We ran r²SCAN+rVV10 on Ho<sub>3</sub>PbTe<sub>2</sub> (Immm) and found that its formation energy is -1.33 eV/atom.